Computed values

## ordered BaSn0.5Si0.5S3 (#5)
MACE-MPA-0 (machine-learned potential) results
remark: doubtful: the cell and its end members may not have kept one structure
energy of mixing ΔE_mix (reference states: BaSiS3 and BaSnS3, both in space group C2/m): 17.50 meV/atom